DFT results

Q: What does r2SCAN+rVV10 shifted to the HSE06 gap give for Tl₂CN₂ (thallium carbodiimide) (#2)?
A: The long-wavelength refractive index is 2.60, the ε_inf is 6.78, the refractive index n (λ = 589 nm) is 2.95, the optical birefringence (λ → ∞) is 0.541, the birefringence at 589 nm is 0.739 and the direct absorption onset at α = 1 μm⁻¹ is 2.60 eV.

Q: What does r2SCAN shifted to the HSE06 gap give for Al₂SnO₄ (#40)?
A: The long-wavelength refractive index is 1.85, the ε_inf is 3.41, the refractive index n (λ = 589 nm) is 1.89, the optical birefringence (λ → ∞) is 0.087, the birefringence at 589 nm is 0.103 and the Abbe number (νd) is 26.

Task: estimate the r2SCAN+U shifted to the HSE06 gap result for Sr₂CrHfO₆ (#87).
Answer: long-wavelength refractive index 2.16, ε_inf 4.66, refractive index n (λ = 589 nm) 2.26, optical birefringence (λ → ∞) 0.155, birefringence at 589 nm 0.241 and direct absorption onset at α = 1 μm⁻¹ 2.71 eV

Q: What does r2SCAN+U+rVV10 shifted to the HSE06 gap give for Cs₂MnAuCl₆ (#139)?
A: The long-wavelength refractive index is 2.28, the ε_inf is 5.21, the refractive index n (λ = 589 nm) is 1.82, the optical birefringence (λ → ∞) is 0.517, the birefringence at 589 nm is 0.291 and the direct absorption onset at α = 1 μm⁻¹ is 1.29 eV.

Q: What does r2SCAN+U shifted to the HSE06 gap give for Li₄CoCrO₆ (#5)?
A: The long-wavelength refractive index is 2.30, the ε_inf is 5.28, the refractive index n (λ = 589 nm) is 2.46, the optical birefringence (λ → ∞) is 0.268, the birefringence at 589 nm is 0.324 and the direct absorption onset at α = 1 μm⁻¹ is 2.41 eV.

Task: estimate the r2SCAN+rVV10 shifted to the HSE06 gap result for CuSH (#4).
Answer: long-wavelength refractive index 2.33, ε_inf 5.44, refractive index n (λ = 589 nm) 2.46, optical birefringence (λ → ∞) 0.252, birefringence at 589 nm 0.324 and Abbe number (νd) 13

Task: estimate the r2SCAN shifted to the HSE06 gap result for Ca₄CrN₄ (#2).
Answer: long-wavelength refractive index 2.62, ε_inf 6.86, refractive index n (λ = 589 nm) 2.86, optical birefringence (λ → ∞) 0.228, birefringence at 589 nm 0.673 and direct absorption onset at α = 1 μm⁻¹ 1.69 eV

Task: estimate the r2SCAN shifted to the HSE06 gap result for Ba2Pb2YCu3O8 (P2221).
Answer: long-wavelength refractive index 2.37, ε_inf 5.63, refractive index n (λ = 589 nm) 2.65, optical birefringence (λ → ∞) 0.187, birefringence at 589 nm 0.265 and direct absorption onset at α = 1 μm⁻¹ 2.07 eV

Q: What does r2SCAN shifted to the HSE06 gap give for Sr₃Lu₄O₉ (#146)?
A: The long-wavelength refractive index is 1.89, the ε_inf is 3.58, the refractive index n (λ = 589 nm) is 1.92, the optical birefringence (λ → ∞) is 0.017, the birefringence at 589 nm is 0.020 and the Abbe number (νd) is 43.

Task: estimate the r2SCAN+rVV10 shifted to the HSE06 gap result for Tl3CeSb2Se6 (C2/m).
Answer: long-wavelength refractive index 3.36, ε_inf 11.3, refractive index n (λ = 589 nm) 4.00, optical birefringence (λ → ∞) 0.058, birefringence at 589 nm 0.197 and direct absorption onset at α = 1 μm⁻¹ 2.23 eV

Q: What does r2SCAN shifted to the HSE06 gap give for RbBe₂(BO₃)F₂ (rubidium beryllium fluoroborate) (#167)?
A: The long-wavelength refractive index is 1.47, the ε_inf is 2.15, the refractive index n (λ = 589 nm) is 1.47, the optical birefringence (λ → ∞) is 0.041, the birefringence at 589 nm is 0.043 and the Abbe number (νd) is 100.
Experimentally, RbBe2(BO3)F2 (R32) has a size of the birefringence of 0.08 (single crystal, at 200 nm).

Task: estimate the r2SCAN+rVV10 shifted to the HSE06 gap result for BaAu₂As₄ (#70).
Answer: long-wavelength refractive index 3.74, ε_inf 14.0, refractive index n (λ = 589 nm) 4.86, optical birefringence (λ → ∞) 0.350, birefringence at 589 nm 0.861 and direct absorption onset at α = 1 μm⁻¹ 1.22 eV

Task: estimate the r2SCAN shifted to the HSE06 gap result for LaAgMo2O8 (P-3m1).
Answer: long-wavelength refractive index 1.91, ε_inf 3.66, refractive index n (λ = 589 nm) 1.96, optical birefringence (λ → ∞) 0.035, birefringence at 589 nm 0.029 and Abbe number (νd) 28

Task: estimate the r2SCAN shifted to the HSE06 gap + SOC result for AgPbICl₂ (#11).
Answer: long-wavelength refractive index 2.25, ε_inf 5.06, refractive index n (λ = 589 nm) 2.39, optical birefringence (λ → ∞) 0.098, birefringence at 589 nm 0.133 and direct absorption onset at α = 1 μm⁻¹ 2.50 eV

Task: estimate the r2SCAN shifted to the HSE06 gap + SOC result for Ba₈AgBi₅ (#82).
Answer: long-wavelength refractive index 3.57, ε_inf 12.7, refractive index n (λ = 589 nm) 3.10, optical birefringence (λ → ∞) 0.272, birefringence at 589 nm 0.131 and direct absorption onset at α = 1 μm⁻¹ 0.90 eV

Task: estimate the r2SCAN shifted to the HSE06 gap result for AgRhF₄ (#15).
Answer: long-wavelength refractive index 1.82, ε_inf 3.30, refractive index n (λ = 589 nm) 1.88, optical birefringence (λ → ∞) 0.119, birefringence at 589 nm 0.147 and Abbe number (νd) 16